First-principles data

r²SCAN predicts that Y₂Ni₃RhSi₄ in #115 has a mean Bader charge (Y) of 1.73 e, a mean Bader charge (Ni) of -0.84 e, a mean Bader charge (Rh) of -1.22 e and a mean Bader charge (Si) of 0.06 e.

r2SCAN shifted to the HSE06 gap gives MgTiSiO₅ in #9 a refractive index at 589 nm (along b) of 1.89, a refractive index at 589 nm (nearly perpendicular to the bc plane) of 1.90 and a refractive index at 589 nm (at 4° from c) of 2.02.